DFT results

formula, space group, system, theory, theoretical band gap [eV]
(010) TaW₂Mo₄ surface, #8, film thickness 6.3 Å, HSE06, 0.0
(101̄0) Ru₄Pt surface, #194, film thickness 9.4 Å, PBEsol, 0.0
(110) Li₂CaBr₄ surface, #12, film thickness 16.2 Å, HISS, 6.2
(010) La₃Rh₂In₃ surface, #12, film thickness 7.2 Å, HSE06, 0.0
ordered Hf₁.₅Zr₀.₅BiAs, #156, -, PBEsol, 0.0
CoRuCu₁₆, #12, -, HSE06, 0.0
Mg₃Ga, -, "slab cut parallel to the (111) plane, approximately 12 Å thick", LDA, 0.0
(001) PdNiSn surface, #11, film thickness 12.4 Å, PBEsol, 0.0